Computed values

* NiTi2 (Fm-3m): DFT (PBE) (remark: doubtful) average Fermi velocity 2.030 10⁵ m/s
* PbSbAsO6 (P312), (11-20) surface, 10.4 Å film: DFT (PBE) mean distance to the closest neighbouring atom 1.928 Å, distance between the top and bottom atomic planes of the slab 10.20 Å, minimum nearest-neighbour distance 1.709 Å
* AlIn5As4Sb2 (C222): DFT (PBEsol) mass per unit volume 5.412 g/cm3, mean distance to the closest neighbouring atom 2.611 Å, lattice parameter a 6.166 Å, lattice parameter b 18.46 Å, c 6.171 Å, In–neighbour distance averaged over the 4 closest atoms 2.706 Å
* AlIn2GaO6 (R3): HSE06 hybrid DFT (remark: doubtful: it includes the strain energy of another functional's geometry) mixing energy relative to In3GaO6 and Al3GaO6 in the R3 structure 52.56 meV atom⁻¹
* Li2ClI (R-3m), neutral iodine vacancy, 28-atom cell: DFT (PBE) total magnetic moment per cell 1 μ_B, maximum local spin moment 0.008 μ_B
* cubic potassium antimonide (Fm-3m), (110) surface, 8.9 Å film: DFT (PBE) theoretical Eg (direct) 0.265 eV; vs experiment: K3Sb (cubic, Fm-3m): band gap = 1.4 eV (p-type)
* TaNbP2 (Cm), tellurium dopant on a phosphorus site (site 3 of 6), 1 in 18: DFT (PBEsol) density of states within about 0.4 eV of the Fermi energy 0.247 states/eV per atom
* Ag2GaAlO4 (P-3m1), Sn substituting for Ga, 1 in 4: PW91 theoretical max. energy gap near EF 0.663 eV, theoretical energy of the lowest unoccupied state relative to the highest occupied state 0.000 eV
* WAl2 (Cmmm), (100) surface, 3.7 Å film: PET-OMat-S (machine-learned potential) surface energy σ 1.71 J m⁻²
* Ta4AsP3 (Cm): r2SCAN meta-GGA mass per unit volume 11.46 g/cm3, mean distance to the closest neighbouring atom 2.537 Å, lattice parameter a 11.97 Å, lattice parameter b 3.342 Å, c 6.735 Å, angle between the a and c axes of the conventional cell 106.3 degrees
* TaNbC2 (R-3m), (11-20) surface, 4.7 Å film: WC (remark: doubtful: it includes the strain energy of another functional's geometry) surface energy σ 3.69 J m⁻²
* SnGe3 (R3m): DFT (PBE) cell volume per atom 27.0 Å^3/atom